{"compound": "bare amorphous HfO2", "system": "S atom (in C2H5S; bonded to C, and to Hf of the surface) of reacted EtSH (split into C2H5S (on Hf) and H (on O)), coverage 0.84 per nm²", "method": "r²SCAN on r²SCAN+rVV10 geometries", "remark": "one small patch, and a learned potential made the glass; other products may be lower", "Bader atomic charge q(S) in the electronic ground state [e]": -0.59, "final-state Bader charge of S, including the core-hole charge [e]": -0.32, "extra electrons in the adsorbate's Bader volumes with the core hole relative to the ground state (overestimate of charge transfer)": 0.31}
{"compound": "Ruddlesden-Popper Sr4Hf3O10", "system": "(001) film at 0% biaxial strain, space group P21/c", "method": "DD-PBE0 on r²SCAN+rVV10 geometries", "remark": "not checked against measurements; the Ruddlesden-Popper cell can't hold tilts that may lower it", "calculated VBM–CBM gap [eV]": 6.4}
{"compound": "Nb-site La in amorphous NbN", "system": "mean over sites", "method": "r2SCAN meta-GGA", "remark": "not checked against measurements; a learned potential made the glass; some hops differ from the host atom's; sites were chosen for an easy hop of the host's atom", "solute–vacancy binding energy for an adjacent Nb vacancy (positive = attraction) [eV]": 1.14}
{"compound": "cubic Ta", "space_group": "No. 229", "system": "Pd substituting for Ta at a ⟨100⟩ edge dislocation, Burgers vector ⟨100⟩, line along ⟨011⟩, glide plane (011), one defect per 9.3 Å of line", "method": "DFT (PBEsol)", "distance between Pd and its closest neighboring atom at the core [Å]": 2.63, "q_Löwdin(Pd) at the dislocation core [e]": 0.39, "distance of the lowest-energy site from the dislocation core centre [Å]": 1.3, "percentage excess in Voronoi volume at its preferred site in the pristine core [%]": -9.6}
{"compound": "Si₃Ge:P (host space group P-4m2, [P] = 1.9×10²⁰ cm⁻³, 0.521% of Si sites)", "system": "ordered alloy, periodic array of neutral dopants, site beside 4 Si, at the undoped r2SCAN lattice, site symmetry -42m, no spin-orbit coupling", "method": "TASK on r²SCAN geometries", "remark": "not checked against measurements; another form is close in energy, and other methods may prefer it", "energy of the electron valley a fraction 0.33 from Γ toward Z, referenced to the CBM, undoped host [eV]": 0.254, "Δ(E_valley − E_CBM) on doping for the conduction valley at fraction 0.33 from Γ toward Z [eV]": -0.001}
{"compound": "Ta₃N₅ (amorphous)", "system": "reaction Ta-N + NH3 → Ta-NH2 + H-N of one molecule with one Ta-N bond, at one 2.2 Å bond picked for a low transition state and for a low product, with the attacked Ta bonded to 6 N, and the leaving N to 3 Ta at angles of 94° and 172° to the bond", "method": "r²SCAN+rVV10", "remark": "this method missed its lab check on reaction energies; a learned potential made the glass; other bonds change too; the search is unsure in glasses with a metal; the attacked bond doesn't fully break", "ΔE_rxn (vs. free molecule + empty glass, negative = favourable) [eV]": -0.68}
{"compound": "ZrCl₄ adsorbed on the clean Cu(110) surface", "system": "coverage 0.93 per nm², intact", "method": "r²SCAN+rVV10", "remark": "this method missed its lab check", "adsorption energy, negative when adsorption is favourable [eV]": -2.77}
{"compound": "amorphous mixed oxide of indium, gallium and zinc in the atomic proportions 4:1:1", "system": "O atom (bonded to 3 In and 1 Zn at 2.08 to 2.43 Å), defect-free, quenched sample 7", "method": "HSE06 on r²SCAN geometries", "remark": "such values missed their lab check; a learned potential made the glass", "¹⁷O C_Q [MHz]": -4.11}
{"compound": "gas-phase protolysis SiH3N(CH3)2 + HN(CH3)2 → SiH2(N(CH3)2)2 + H2", "method": "r²SCAN-D4//ωB97X-D3(BJ)", "enthalpy change of the reaction at 298 K [kJ/mol]": -63.5}
{"compound": "cubic Y2O3", "space_group": "Ia-3", "system": "F on O's site next to N on O's site, charge 0, atom: N with 4 Y at 2.20 to 2.27 Å, part of the defect", "method": "HSE06 ΔSCF on r²SCAN geometries", "remark": "such values missed their lab check", "N 1s BE shift referenced to the nitrogen-on-oxygen defect with charge -1 [eV]": 0.42}
{"compound": "Al-for-Co substitution at the B20 CoSi(001)//O-terminated α-quartz SiO₂(0001) coincidence interface", "system": "substituting on the most compressed Co site, one solute atom per 1.54 nm², matched at 8:7 surface cells, rotated by 0°, SiO2 strained by 2.9% and 1.8%", "method": "r2SCAN meta-GGA", "remark": "not checked against measurements; an idealized interface, with no sites tried inside the SiO2; the partner has distorted; r2SCAN probably overstates its magnetism; the host has moments that may be an artifact; the interface was relaxed in a higher electronic state", "solute segregation energy, referenced to a substitutional site in bulk CoSi (negative values favour segregation) [eV]": 0.40}
{"compound": "zinc-blende GaAs", "space_group": "No. 216", "system": "defect pair of a boron substitutional on gallium and an oxygen substitutional on arsenic (B_Ga–O_As), charge 0, spin 1/2, about C3v symmetry, nucleus: As with 4 Ga at 2.45 to 2.46 Å, 5.85 Å from the atom with the most spin, mean of 3 alike", "method": "HSE06 hybrid DFT", "remark": "this charge is never the stable one; the isotropic part lacks core polarization; in a test radical the isotropic part was over 25% off the all-electron value", "⁷⁵As isotropic hyperfine coupling constant a_iso [MHz]": 71.5, "⁷⁵As anisotropic HFCC (A∥ − A_iso)/2 [MHz]": 6.59}